Computed values

We ran r²SCAN on the (110) BaSrTi2O6 surface (P4mm) and found that its surface energy per unit area is 1.18 J m-2.